P on Si's site near the interface of SiO2 on Si(001) (model 3) (in the silicon, 7.7 Å away from interface 1) was studied in DFT-HSE06 (remark: one site in one model; shallow levels aren't counted), where its stable charge with the Fermi level at the VBM of Si equals 1 e and its stable charge with the Fermi level at the CBM of Si equals 0.00 e.

a Si vacancy near the interface of Al2O3 on Si(001) (4.6 Å into the Si from interface 1, the upper (001) face of Si against Al2O3, at a site bonded to 4 Si) was studied in DFT-HSE06 (remark: one site in one model; shallow levels aren't counted; the defect moves or rebonds away from this site; a nearby site is lower; a lower state of another sort isn't counted; includes a wider rearrangement of the stack), where its stable charge with the Fermi level at the VBM of Si equals 0.00 e and its stable charge with the Fermi level at the CBM of Si equals -2 e.

Within HISS, a Si monovacancy near the interface between HfSiO₄ and Si(001) (HfSiO₄/Si(001) interface 1 at the upper face of the Si, 4.6 Å deep in Si, site with Si coordination number 4) (remark: one site in one model; shallow levels aren't counted; a nearby site is lower; a lower state of another sort isn't counted) is found to have a stable charge with the Fermi level at the VBM of Si of 1 e and a stable charge with the Fermi level at the CBM of Si of -2 e.

interstitial H near the interface of ZrO2/SiO2 on Si(001) (1.0 Å into the amorphous ZrO2 from interface 3, the second interface of SiO2 with ZrO2, bonded to 1 O at charge +1, bonded to 2 Zr at charge -1) was studied in TASK (remark: one site in one model; shallow levels aren't counted; its depth differs with its charge), where its stable charge with the Fermi level at the VBM of Si equals 1 e and its stable charge with the Fermi level at the CBM of Si equals -1 e.